When PrPd6In6 in P6/mmm, hexagonal is calculated with r2SCAN+rVV10, the density is 9.84 g/cm³, the energy above competing phases is 55 meV/atom and the states at Fermi level is 0.39 per eV per atom.
When Sn3IrPO4 in R3, rhombohedral (element: Sn) is calculated with r²SCAN, the range of the isomer shifts of ¹¹⁹Sn's sites is 0.00 mm/s and the quadrupole splitting of ¹¹⁹Sn is 5.30 mm/s.
When Rb3Tl5 in C2/c, monoclinic is calculated with r2SCAN+rVV10, from the Fermi surface, the mean plasma frequency is 1.80 eV.
When KH4ClF4 in I41/a is calculated with r2SCAN+rVV10, the density is 1.72 g/cm³, the energy above competing phases is 9 meV/atom and the cohesive energy is 3.32 eV/atom.
When ZnAsSe3 in R-3, rhombohedral is calculated with r2SCAN+rVV10, the density is 5.28 g/cm³, the energy above competing phases is 137 meV/atom and the cohesive energy is 2.83 eV/atom.
We ran HSE06 on LiY3SiSe6S in P21 and found that its calculated least direct gap is 2.85 eV.
We ran r²SCAN on LaNiGeH in P4/nmm and found that its magnetic moment is 0.00 μB per atom.
When SrGeS3 in P21/c (temperature: 300) is calculated with Boltzmann equation in PET-MAD, on a structure that the potential relaxed and DFT didn't, the share of the lattice thermal conductivity that is tunnelling between modes at 300 K by the Boltzmann equation in a learned potential is 36 %, the share of the heat-carrying phonons' scattering that is by four-phonon collisions at 300 K by the Boltzmann equation in a learned potential is 12 % and the free path beyond which half of the heat is carried at 300 K by the Boltzmann equation in a learned potential is 6.0 nm.
When KCu2TaS4 in Ama2, orthorhombic is calculated with r2SCAN+rVV10, the hole mass in the heaviest direction is 5.24 mₑ, the holes' distance to the next band at their edge is 0.62 eV, the electrons' least distance to the next band, among the states near their edge is 0.00 eV and the holes' least distance to the next band, among the states near their edge is 0.05 eV.
When Cu2MoSe4 in I-42m, tetragonal is calculated with r2SCAN+rVV10, the calculated Kane energy of the transition across the least direct gap is 0.38 eV.
We ran HSE06 on LiAgBeF4 in I-4 and found that its calculated least direct gap is 5.06 eV.
We ran r²SCAN on Rb2(N3)Cl in I4/mmm, tetragonal and found that its volume is 23.7 Å³ per atom.
When SrIr2Si2 in I4/mmm is calculated with r²SCAN, the density is 9.84 g/cm³, the energy above competing phases is -122 meV/atom, the cohesive energy is 6.03 eV/atom and the states at Fermi level is 0.24 per eV per atom.
We ran PBEsol on RuBe2Al in Fm-3m, cubic and found that its formation energy is -0.21 eV per atom.
When CrB-type ZrPt is calculated with r²SCAN, the formation energy is -1.21 eV per atom. In the lab, it shows a formation enthalpy of -190 kJ/mol.
When ScGeTe3 in R-3, rhombohedral is calculated with HSE06, the calculated band gap is 1.13 eV.